Simulation summary

r2SCAN run on NiAl in Pm-3m, in hydrostatic tension finished: effective elastic constant of the slowest sound wave at a mean linear strain of 8% = 18.3 GPa